DFT results

| Compound | Case | Method | Remark | Mo–O distance in the transition state, breaking bond [Å] | Absolute value of the transition-state imaginary frequency, frozen slab [cm-1] | Transition-state net Bader charge of the adsorbate [e] | ZPE(TS) − ZPE(reactant state) [eV] |
|---|---|---|---|---|---|---|---|
| reaction MoCp(CO)2(NO)* → MoCp(CO)(NO)* + CO* on Mo(110) precovered with 9.1 CO per nm² | surface cell area 1.75 nm² | rev-vdW-DF2 | the barrier may be too high, as the path starts above the reactants' lowest state | 2.94 | 133 | -2.22 | -0.05 |